Compound & System & Functional & Remark & Result \\
\hline
Ge(100)-(2×1) surface made up of H–Ge–Ge–OH dimers with all OH groups on one side of the row & band of the Ge-O stretch of OH bonded to Ge (4 modes per cell) at the reacting site before the step O-H* + HfCl4 → O-HfCl3* + HCl, computational cell 1.3 nm² in area & DFT-PBEsol & - & mean bond distance of the stretching bonds 1.818 Å \\
α-cristobalite SiO2(101) with 4.9 single silanols per nm² & band of the Si-O stretch of OH bonded to Si (mixed with the symmetric N-C stretch of CH3 bonded to N; one mode per cell) at the reacting site after the step O-H* + HfCp(NMe2)3 → O-Hf(NMe2)3* + CpH, 1.6 nm² cell & DFT-PBEsol & the product may have lower forms & mean bond distance of the stretching bonds 1.612 Å \\
(001) face of silicon (2×1 structure, rest of the surface covered with Cl) & band of the antisymmetric Si-Cl stretch of Cl bonded to Si (one mode per cell) at the reacting site after the step SiHCl3(g) → SiHCl2* + Cl* (at the two atoms of one dimer (bare Si and bare Si)), computational cell 2.4 nm² in area & r²SCAN+rVV10 & the product may have lower forms & mean bond distance of the stretching bonds 2.036 Å; Cartesian harmonic force constant k coupling the two atoms along their bond 15.8 eV/Å² \\
bare Mo(110) surface & band of the symmetric Mo-Si stretch of SiH bonded to four Mo (one mode per cell) at the reacting site after the step SiH2Cl* → SiH2* + Cl* (earlier: SiH2Cl2 dissociates at its bond to Cl), computational cell 1.1 nm² in area & rev-vdW-DF2 & the product may have lower forms & mean bond distance of the stretching bonds 2.614 Å \\
β-phase Si$_3$N$_4$ (0001) surface with areal densities of 6.0 NH$_2$/nm² and 6.0 NH/nm² & band of the Ru-C stretch of CH bonded to two C and Ru (mixed with the Ru-C stretch of C bonded to three C and Ru; one mode per cell) at the reacting site after the step N-H* + Ru(EtCp)(dmpd) → N-Ru(EtCp)* + Hdmpd (dmpd = 2,4-dimethylpentadienyl), computational cell 1.5 nm² in area & r²SCAN+rVV10 & the product may have lower forms & mean bond distance of the stretching bonds 2.093 Å; Cartesian harmonic force constant k coupling the two atoms along their bond 9.7 eV/Å² \\
hydroxylated α-Al2O3(0001), with 15.3 bridging OH per nm² & band of the O-H stretch of OH bonded to two Al (2 modes per cell) at the reacting site after the step O-SiMe3* + ZnEt2 → O-ZnEt* + SiMe3Et (earlier: SiMe3(NMe2) binds at O-H and loses NMe2 as HNMe2), 1.4 nm² cell & DFT-PBEsol & another conformer than in r2SCAN+rVV10; the product may have lower forms & mean bond distance of the stretching bonds 0.967 Å \\
(NH$_2$ + H)/AlN(10$\bar{1}$0) at full coverage (one NH$_2$ atop each surface Al, one H atop each surface N) & band of the Al-N stretch of NH2 bonded to Al (mixed with the motion of the slab's own bonds; the lower in wavenumber of 2 such; 5 modes per cell) at the reacting site before the step N-H* + HfCl4 → N-HfCl3* + HCl, computational cell 0.9 nm² in area & rev-vdW-DF2 & - & mean bond distance of the stretching bonds 1.844 Å \\
fluorinated monoclinic ZrO2(-111), with 18.0 F per nm² & band of the Zr-F stretch of F bonded to two Zr (mixed with the antisymmetric Zr-F stretch of F bonded to three Zr; the lower in wavenumber of 2 such; 3 modes per cell), computational cell 1.3 nm² in area & DFT-PBEsol & - & mean bond distance of the stretching bonds 2.073 Å \\
(OH + H)/GaAs(110) at full coverage (one OH atop each surface Ga, one H atop each surface As) & band of the O-H stretch of weakly hydrogen-bonded OH bonded to Ga (one mode per cell) at the reacting site after the step O-H* + MoO2Cl2 → O-MoO2Cl* + HCl, computational cell 1.4 nm² in area & r²SCAN+rVV10 & the product may have lower forms & mean bond distance of the stretching bonds 0.968 Å; Cartesian harmonic force constant k coupling the two atoms along their bond 47.8 eV/Å²; H-bond length d(H···O) 2.49 Å \\
zinc-blende ZnS(110), with one H2S for each top Zn, a third of them split into SH and H & band of the S-H stretch of weakly hydrogen-bonded SH bonded to three Zn (one mode per cell) at the reacting site after the step S-H* + HfCl4 → S-HfCl3* + HCl, 1.2 nm² cell & DFT-PBEsol & the product may have lower forms & mean bond distance of the stretching bonds 1.389 Å \\
Ir(111) + 1/4 ML O (fcc hollows, 2×2) & band of the C-H stretch of CH bonded to two C and Ru (the lower in wavenumber of 2 such; one mode per cell) at the reacting site after the step RuCp2 → C10H9Ru* + H* (RuCp2 dissociates at a C-H bond of a ring), computational cell 1.0 nm² in area & rev-vdW-DF2 & the product may have lower forms & mean bond distance of the stretching bonds 1.093 Å \\
bare Cu(111) surface & band of the C-C stretch of CH bonded to two C (mixed with the C-C stretch of CH bonded to two C and Cu; bend of CH bonded to two C and Cu; one mode per cell) at the reacting site after the step RuCp2 → Ru(C5H5)* + C5H5*, computational cell 0.9 nm² in area & rev-vdW-DF2 & the product may have lower forms & mean bond distance of the stretching bonds 1.428 Å \\
hydroxyl-terminated monoclinic HfO$_2$($\bar{1}$11) with 2.3 terminal and 2.3 bridged OH per nm² & band of the Hf-O stretch of O bonded to two Hf and Ru (mixed with the skeletal bend at Hf bonded to six O; one mode per cell) at the reacting site after the step O-H* + Ru(EtCp)(dmpd) → O-Ru(EtCp)* + Hdmpd (dmpd = 2,4-dimethylpentadienyl), computational cell 1.3 nm² in area & r²SCAN+rVV10 & the product may have lower forms & mean bond distance of the stretching bonds 1.999 Å; Cartesian harmonic force constant k coupling the two atoms along their bond 10.6 eV/Å² \\
bare Rh(111) & band of the antisymmetric C-H stretch of CH3 bonded to C (the 3rd highest in wavenumber of 3 such; one mode per cell) at the reacting site after the step ZnEt2 → ZnEt* + Et*, 1.0 nm² cell & r²SCAN+rVV10 & the product may have lower forms & mean bond distance of the stretching bonds 1.102 Å; Cartesian harmonic force constant k coupling the two atoms along their bond 27.1 eV/Å² \\
clean GaN(10$\bar{1}$0) & band of the antisymmetric Ga-N stretch of N bonded to three Ga and Hf (mixed with the symmetric Hf-N stretch of N bonded to three Ga and Hf; the highest in wavenumber of 3 such; one mode per cell) at the reacting site after the step Hf(NMe2)4 → Hf(NMe2)3* + NMe2*, computational cell 1.0 nm² in area & r²SCAN+rVV10 & the product may have lower forms & mean bond distance of the stretching bonds 1.938 Å; Cartesian harmonic force constant k coupling the two atoms along their bond 8.2 eV/Å²; participation of the named motion in the band 58 % \\
amorphous InGaZnO$_4$ with a surface OH density of 6.9 nm⁻² & band of the Si-H stretch of SiH2 bonded to two O (the lower in wavenumber of 2 such; one mode per cell) at the reacting site after the step O-H* + O-SiH2(NEt2)* → (O)2SiH2* + HNEt2 (earlier: SiH2(NEt2)2 binds at O-H and loses NEt2 as HNEt2), computational cell 1.2 nm² in area & rev-vdW-DF2 & one small patch, and a learned potential made the glass; the product may have lower forms & mean bond distance of the stretching bonds 1.510 Å \\